{"formula": "Zr2S3", "sg": "C2/m", "case": "(010) surface, 21.4 Å film", "xc": "LDA", "average DOS within approximately ±0.2 eV of the Fermi level [states/eV per atom]": 0.382}